{"formula": "AgLi₃Br₃I", "sg": "Cm", "xc": "DFT-HSE06", "CBM effective mass [m0]": 0.37}